Calculated properties

Formula; Space group; Case; Theory; Remark; ¹⁴N isotropic hyperfine coupling constant [MHz]; Nitrogen-14 anisotropic hyperfine parameter (A∥ − a)/2 [MHz]
wurtzite AlN; P63mc; Zn on Al's site next to a vacancy of Al, charge 0, spin 1, about Cs symmetry, nucleus: N with 2 Al at 1.85 Å and 1 Zn at 1.98 Å, 3.51 Å from the atom with the most spin; r²SCAN on HSE06 geometries; "the ground state is unsure; may be spin-contaminated; in a test radical the isotropic part was over 25% off the all-electron value"; -20.5; -16.7